Calculated properties

Compound	Symmetry	Theory	ΔHf [eV atom⁻¹]	observed
Na3SbO4	P2/c	DFT (PBEsol)	-1.69	Na3SbO4 (phase not stated): formation enthalpy = -352 kcal/mol (298 K)
Mg15AlTe8Se8	Cm	HSEsol	-1.12	-